{"compound": "BaMg3Pt2", "space_group": "C2/m", "method": "r²SCAN", "mean Bader charge (Ba) [e]": 1.22, "mean Bader charge (Mg) [e]": 1.45, "mean Bader charge (Pt) [e]": -2.79}
{"compound": "Ca3ZrZn4", "space_group": "P4/mmm", "method": "r²SCAN", "mean Bader charge (Ca) [e]": 1.28, "mean Bader charge (Zr) [e]": 1.15, "mean Bader charge (Zn) [e]": -1.25}
{"compound": "TlPb2NpO8", "space_group": "Cmmm", "method": "r²SCAN", "mean Bader charge (Tl) [e]": 1.62, "mean Bader charge (Pb) [e]": 2.04, "mean Bader charge (Np) [e]": 2.83, "mean Bader charge (O) [e]": -1.06}
{"compound": "FrS2AtO8", "space_group": "C2/m", "method": "r²SCAN", "mean Bader charge (Fr) [e]": 0.95, "mean Bader charge (S) [e]": 4.01, "mean Bader charge (At) [e]": 1.87, "mean Bader charge (O) [e]": -1.36}
{"compound": "CaCo3Rh3As4", "space_group": "P-6m2", "method": "r²SCAN", "mean Bader charge (Ca) [e]": 1.38, "mean Bader charge (Co) [e]": 0.35, "mean Bader charge (Rh) [e]": -0.39, "mean Bader charge (As) [e]": -0.31}
{"compound": "NiGaRhO4", "space_group": "P4122", "method": "r2SCAN+U", "mean Bader charge (Ni) [e]": 1.34, "mean Bader charge (Ga) [e]": 1.91, "mean Bader charge (Rh) [e]": 1.38, "mean Bader charge (O) [e]": -1.16}
{"compound": "Ti2CoAl3", "space_group": "P63/mmc", "method": "r²SCAN", "mean Bader charge (Ti) [e]": 1.11, "mean Bader charge (Co) [e]": -3.27, "mean Bader charge (Al) [e]": 0.35}
{"compound": "Sr2Cu3O2Se2", "space_group": "I4/mmm", "method": "r²SCAN", "mean Bader charge (Sr) [e]": 1.54, "mean Bader charge (Cu) [e]": 0.56, "mean Bader charge (O) [e]": -1.32, "mean Bader charge (Se) [e]": -1.06}
{"compound": "ScHfNiIr", "space_group": "F-43m", "method": "r²SCAN", "mean Bader charge (Sc) [e]": 1.59, "mean Bader charge (Hf) [e]": 1.62, "mean Bader charge (Ni) [e]": -0.89, "mean Bader charge (Ir) [e]": -2.32}
{"compound": "Nb2Au2Al", "space_group": "Cmmm", "method": "r²SCAN", "mean Bader charge (Nb) [e]": 0.69, "mean Bader charge (Au) [e]": -1.16, "mean Bader charge (Al) [e]": 0.94}
{"compound": "RbGaSnF6", "space_group": "P3", "method": "r²SCAN", "mean Bader charge (Rb) [e]": 0.93, "mean Bader charge (Ga) [e]": 2.17, "mean Bader charge (Sn) [e]": 1.63, "mean Bader charge (F) [e]": -0.79}
{"compound": "Rb2AgLuCl6", "space_group": "Fm-3m", "method": "r2SCAN+rVV10", "mean Bader charge (Rb) [e]": 0.90, "mean Bader charge (Ag) [e]": 0.65, "mean Bader charge (Lu) [e]": 2.11, "mean Bader charge (Cl) [e]": -0.76}
{"compound": "CuHgMn2O6", "space_group": "C2/m", "method": "r2SCAN+U", "mean Bader charge (Cu) [e]": 1.21, "mean Bader charge (Hg) [e]": 1.01, "mean Bader charge (Mn) [e]": 2.00, "mean Bader charge (O) [e]": -1.03}
{"compound": "CsCu2NbTe4", "space_group": "Pna21", "method": "r2SCAN+rVV10", "mean Bader charge (Cs) [e]": 0.79, "mean Bader charge (Cu) [e]": 0.14, "mean Bader charge (Nb) [e]": 1.31, "mean Bader charge (Te) [e]": -0.59}
{"compound": "Sr2Ga5Al3", "space_group": "P-4m2", "method": "r²SCAN", "mean Bader charge (Sr) [e]": 1.36, "mean Bader charge (Ga) [e]": -0.67, "mean Bader charge (Al) [e]": 0.22}
{"compound": "Hf2Co2Pd", "space_group": "P4/mbm", "method": "r²SCAN", "mean Bader charge (Hf) [e]": 1.56, "mean Bader charge (Co) [e]": -1.05, "mean Bader charge (Pd) [e]": -1.01}
{"compound": "CsBiCr2O8", "space_group": "P-3", "method": "r²SCAN", "mean Bader charge (Cs) [e]": 0.92, "mean Bader charge (Bi) [e]": 2.18, "mean Bader charge (Cr) [e]": 2.19, "mean Bader charge (O) [e]": -0.94}
{"compound": "MgPdTe", "space_group": "Pnma", "method": "r²SCAN", "mean Bader charge (Mg) [e]": 1.63, "mean Bader charge (Pd) [e]": -0.81, "mean Bader charge (Te) [e]": -0.82}
{"compound": "Rb2Pu2ZrSe6", "space_group": "C2/m", "method": "r2SCAN+rVV10", "mean Bader charge (Rb) [e]": 0.81, "mean Bader charge (Pu) [e]": 1.73, "mean Bader charge (Zr) [e]": 2.08, "mean Bader charge (Se) [e]": -1.19}
{"compound": "BaIn2Ge2", "space_group": "P-3m1", "method": "r²SCAN", "mean Bader charge (Ba) [e]": 1.27, "mean Bader charge (In) [e]": 0.36, "mean Bader charge (Ge) [e]": -0.99}
{"compound": "PbCuAs2O7", "space_group": "P21/c", "method": "r2SCAN+U", "mean Bader charge (Pb) [e]": 1.56, "mean Bader charge (Cu) [e]": 1.29, "mean Bader charge (As) [e]": 2.82, "mean Bader charge (O) [e]": -1.21}
{"compound": "alpha-cristobalite GeO2", "space_group": "P41212", "method": "r²SCAN", "mean Bader charge (Ge) [e]": 2.55, "mean Bader charge (O) [e]": -1.27}
{"compound": "Ca2Mg3Ir2Ga", "space_group": "Cm", "method": "r²SCAN", "mean Bader charge (Ca) [e]": 1.34, "mean Bader charge (Mg) [e]": 1.25, "mean Bader charge (Ir) [e]": -3.12, "mean Bader charge (Ga) [e]": -0.20}
{"compound": "YSc5Rh6", "space_group": "Cmmm", "method": "r²SCAN", "mean Bader charge (Y) [e]": 1.58, "mean Bader charge (Sc) [e]": 1.58, "mean Bader charge (Rh) [e]": -1.58}
{"compound": "Y2AgSi3", "space_group": "Imm2", "method": "r²SCAN", "mean Bader charge (Y) [e]": 1.67, "mean Bader charge (Ag) [e]": -1.03, "mean Bader charge (Si) [e]": -0.77}
{"compound": "TiMn6Ge6", "space_group": "P6/mmm", "method": "r²SCAN", "mean Bader charge (Ti) [e]": 1.36, "mean Bader charge (Mn) [e]": 0.27, "mean Bader charge (Ge) [e]": -0.50}
{"compound": "C13H17N3O4", "space_group": "P-1", "method": "r2SCAN+rVV10", "mean Bader charge (C) [e]": 0.32, "mean Bader charge (H) [e]": 0.08, "mean Bader charge (O) [e]": -0.85, "mean Bader charge (N) [e]": -0.71}
{"compound": "potassium hydrogen disulfate", "space_group": "P21/c", "method": "r²SCAN", "mean Bader charge (K) [e]": 0.92, "mean Bader charge (H) [e]": 0.68, "mean Bader charge (S) [e]": 3.96, "mean Bader charge (O) [e]": -1.36}
{"compound": "ScNi4Sn6", "space_group": "I-42m", "method": "r²SCAN", "mean Bader charge (Sc) [e]": 1.51, "mean Bader charge (Ni) [e]": -0.49, "mean Bader charge (Sn) [e]": 0.08}
{"compound": "Fr2C2O4·H2O", "space_group": "C2/c", "method": "r²SCAN", "mean Bader charge (Fr) [e]": 0.92, "mean Bader charge (H) [e]": 0.62, "mean Bader charge (C) [e]": 1.71, "mean Bader charge (O) [e]": -1.30}
{"compound": "AgFe(CO3)2", "space_group": "R-3", "method": "r2SCAN+U", "mean Bader charge (Ag) [e]": 0.79, "mean Bader charge (Fe) [e]": 2.02, "mean Bader charge (C) [e]": 2.39, "mean Bader charge (O) [e]": -1.26}
{"compound": "YRuP", "space_group": "Pnma", "method": "r²SCAN", "mean Bader charge (Y) [e]": 1.64, "mean Bader charge (Ru) [e]": -0.61, "mean Bader charge (P) [e]": -1.03}